We ran hybrid DFT (HSE06) on Zr3Au2Zn4 (001) (C2/m) (21.0 Å thick film) and found that its theoretical bandgap is 0.0 eV.